{"formula": "α-cristobalite SiO2(101) with 4.9 single silanols per nm²", "case": "O atom (in C6H19AlHfN3O2; bonded to Al and Hf) of the adsorbed product of the step Al-O-H* + Hf(NMe2)4 → Al-O-Hf(NMe2)3* + HNMe2 (earlier: AlMe3 monomer binds at O-H and loses Me as CH4, then H2O replaces the grafted group's Me with OH, releasing CH4 (twice)), coverage 0.61 per nm²", "xc": "PBEsol ΔSCF on r²SCAN+rVV10 geometries", "remark": "its lab check passed, but had no case like this; the product may have lower forms", "core-level O 1s binding energy (from the vacuum level of the adsorbate-free surface, calibrated to one measured line) [eV]": 536.06, "core-level O 1s binding-energy shift (relative to the substrate's own line) [eV]": -1.88}
{"formula": "4-layer WSe2 with AbA BcB CbC BaB stacking", "case": "stacking listed bottom to top, anions in uppercase", "xc": "LDA", "remark": "not checked against measurements", "lattice constant (fixed at the lone layer's) [Å]": 3.252, "electrostatic potential step (vacuum above minus below) [mV]": -132.4, "out-of-plane 2D polarization (positive upward) [pC/m]": -1.172}
{"formula": "Si–H bond rupture in aqueous medium with F⁻ as the etching species (SiGe represented by the cluster Si(GeH3)2(OH)–H)", "case": "plus 3 explicit H2O, etchant conc. 1 M, proceeding associatively", "xc": "LC-ωPBE-D3(BJ)/SMD//B3LYP-D4", "remark": "this method missed its lab check; rough, as its top isn't a saddle", "Gibbs energy barrier at 25 °C (largest rise from the reactants or any minimum reached first) [kJ/mol]": 99.2, "log10 of the Eyring rate per bond in s⁻¹ (25 °C, 1 mol/L of etchant)": -4.6}
{"formula": "diamond cubic silicon", "case": "N_{i}, charge state +1", "xc": "PBEsol (partly with r²SCAN force constants) + T-matrix", "remark": "not checked against measurements; from a small supercell, whose images affect the defect strongly; rough, as an atom is too loosely held to be harmonic", "resonant phonon-scattering frequency [THz]": 1.9}
{"formula": "low-density amorphous InGaZnO4 (5.24 g/cm³)", "case": "O atom (neighbours Ga at 1.87 Å (which has 4 O), Ga at 1.94 Å (5 O), Zn at 1.99 Å (4 O)), non-defective cell, melt-quench realization 2, spectrum broadened by 1 eV, photon energies calibrated using the experimental ZnO peak", "xc": "r²SCAN with half a core hole", "remark": "such values missed their lab check; a learned potential made the glass", "onset of the O K-edge absorption (where the cross-section reaches 0.25 Mb) [eV]": 531.92, "centroid of the O K-edge absorption (over 528 to 548 eV) [eV]": 539.30, "peak energy of the O K-edge absorption (1st of 3 peaks) [eV]": 534.1, "peak energy of the O K-edge absorption (2nd of 3 peaks) [eV]": 536.8, "peak energy of the O K-edge absorption (3rd of 3 peaks) [eV]": 541.2}
{"formula": "bare monoclinic HfO2(-111) substrate", "case": "ordered monolayer of the phosphonic acid C6H7O3P (R-PO(OH)2 → RPO3H* + H*, R = phenyl, H* on a surface anion), packing density 2.29 molecules/nm², 1 per supercell", "xc": "r²SCAN+rVV10 on rev-vdW-DF2 geometries", "remark": "not checked against measurements; protons moved, so the layer isn't quite the equation's product", "reaction energy per molecule (from the uncoated surface and the gas, negative if favourable) [eV]": -4.19}
{"formula": "aqueous conversion of [Co(C3H10N2)(H2O)4]²⁺ (octahedral, quartet, ligand bound by 2 amine N) to [Co(C3H10N2)(H2O)3]²⁺ (trigonal bipyramidal, quartet, ligand bound by 2 amine N)", "case": "balanced by liquid water; ligand, in any protonation state: 1,3-diaminopropane", "xc": "r²SCAN-D4/SMD//B3LYP-D4 with no outer waters", "remark": "not checked against measurements", "standard Gibbs energy change at 25 °C [kJ/mol]": 11.4}
{"formula": "adsorbate-free Ru(0001)", "case": "C atom (bonded to 3 H and Si; one of 3 alike) of intact adsorbed SiMe3(OMe), adsorbed at an areal density of 0.99/nm²", "xc": "RPBE ΔSCF on r²SCAN+rVV10 geometries", "remark": "not checked against measurements; the hole is probably overscreened in this small cell; a charge-transfer final state, so the main line may lie higher", "core-level C 1s binding-energy shift (relative to C bonded to 3 H and Si in gaseous SiMe3(OMe), after adding the adsorbate-free surface's work function) [eV]": 0.22}
{"formula": "Al(CH3O)I* → Al(CH3O)* + I* on the Al-terminated Al3Ta(110) surface", "xc": "rev-vdW-DF2", "remark": "this method missed its lab check; the surface itself rearranges", "activation barrier from the adsorbed reactant [eV]": 0.77}
{"formula": "8-cation-layer α-Al2O3(01-12) slab (corundum, R-3c) in vacuum", "case": "(a, b, c) = (4.8, 4.8, 13.0) Å for indexing, 2:1 F-for-O exchange on both faces, 1 O replaced per face per 24 Å² cell", "xc": "r²SCAN+rVV10", "remark": "not checked against measurements", "mean bond length in cation layer 1 (counted from the surface, mean of both faces) [Å]": 1.836, "mean bond length in cation layer 2 (counted from the surface, mean of both faces) [Å]": 1.904, "mean bond length in cation layer 3 (counted from the surface, mean of both faces) [Å]": 1.895, "mean bond length in cation layer 4 (counted from the surface, mean of both faces) [Å]": 1.899}
{"formula": "two-atom system of uncharged As and Tc in free space", "case": "putative electronic ground state", "xc": "scalar-relativistic r²SCAN", "energy of the next electron configuration found above the lowest (1.6 Å apart) [eV]": 0.42, "energy of the next electron configuration found above the lowest (1.8 Å apart) [eV]": 0.01, "energy of the next electron configuration found above the lowest (2 Å apart) [eV]": 0.09, "energy of the next electron configuration found above the lowest (2.2 Å apart) [eV]": 0.30}
{"formula": "ZrO2 in the tetragonal P42/nmc structure with Ba replacing 6.25% of the cations, charge-balanced by vacancies on 3.12% of the O sites", "case": "on a (111) polar-phase template at -2% epitaxial strain, in its own energetically favored orientation, one Zr30Ba2O62 quasirandom configuration", "xc": "r²SCAN+rVV10", "remark": "the tetragonal cell is distorted, and is tetragonal only on average", "effective coordination number of Ba": 8.0, "mean bond length of Ba [Å]": 2.628, "effective coordination number of Zr": 6.6, "mean bond length of Zr [Å]": 2.139, "effective coordination number of O": 3.3, "mean bond length of O [Å]": 2.144}